Simulation summary

Compound; Space group; Case; Theory; Remark; Result
MoV (0 1 0) surface; Pmmn; thickness t = 13.0 Å; HSE06; -; workfunction 4.76 eV
Ba3O (1 1 0) surface; Cmme; thickness t = 6.0 Å; PBEsol; -; workfunction 2.23 eV
TiHfWS6; P312; -; PBEsol; -; volume per atom 18.9 Å³ per atom
InAl3P3Sb; R3m; neutral Al vacancy (next to 1 P and 3 Sb), 32-atom cell; PBEsol; -; computed energy gap between occupied and unoccupied states 0.000 eV
Al2CaSiO6; Cc; Sn substituting for Al (6-fold site), sublattice concentration 1/8; HISS; -; "computed max. energy gap near EF 4.189 eV; computed energy gap between occupied and unoccupied states 1.562 eV; total spin moment ms of the cell 1 μB; maximum atom-resolved spin moment 0.242 μB"
Ga8As3Sb5; Pm; neutral vacancy on the Ga sublattice (site 5 of 8), calculated in a cell of 32 atoms; PBEsol; -; density of states N(E) averaged over approximately EF ± 0.4 eV 0.251 states/eV per atom
TiHfSi2O8; Imm2; -; BEEF-vdW; -; volume per atom 9.9 Å³ per atom
PdPt3Hf2; P4mm; -; r2SCAN; -; "lattice parameter a 3.434 angstrom; c-axis lattice parameter 8.694 angstrom; ρ_calc 16.98 g/cc; mean NN distance 2.781 angstrom; shortest interatomic contact 2.767 angstrom"
Sc2Ba2O5; P4/mmm; Sr substituting for Sc, sublattice concentration 1/8; DSH; -; "computed max. energy gap near EF 2.464 eV; computed energy gap between occupied and unoccupied states 1.383 eV; total spin moment ms of the cell 1 μB; maximum atom-resolved spin moment 0.262 μB"
PdPtZrMg (1 1 0) surface; F-43m; thickness t = 11.4 Å; rMS-RPBEl; doubtful: it includes the strain energy of another functional's geometry; surface formation energy 1.37 J/m2
Ni3CoGe4; Pm; neutral vacancy on the Ge sublattice (site 3 of 4), calculated in a cell of 32 atoms; PBEsol; -; density of states N(E) averaged over approximately EF ± 0.4 eV 0.450 states/eV per atom
ZrCuBr6; C2; neutral vacancy on the Br sublattice (next to 1 Cu), calculated in a cell of 32 atoms; BEEF-vdW; -; "total spin moment ms of the cell 2.999 μB; maximum atom-resolved spin moment 0.400 μB"
Zn2MgSSe2 (11-20) surface; P3m1; thickness t = 6.0 Å; HSE06; -; computed bandgap energy 3.30 eV
Ni3Co3Fe (10-10) surface; P63/m; thickness t = 11.3 Å; PBEsol; -; surface formation energy 3.09 J/m2
rock salt lead telluride; Fm-3m; Mg substituting for Pb, sublattice concentration 1/16; PBEsol; -; ΔE_sub -0.66 eV
Cr23C6; Fm-3m; Li substituting for Cr (12-fold site), 1 in 23; r2SCAN; -; density of states N(E) averaged over approximately EF ± 0.4 eV 0.701 states/eV per atom